Calculated properties

DD-PBE0 on HSE06 geometries predicts that Re on Ga's site in wurtzite GaN [P63mc] (charge +3, spin 1/2, about Cs symmetry, nucleus: Ga with 4 N at 1.91 to 2.05 Å, 3.28 Å from the atom with the most spin, mean of 4 alike) has a quadrupole coupling eQVzz/h of ⁶⁹Ga of 39.4 MHz and a net spin on the atom (in its Voronoi cell) of 0.012 electrons.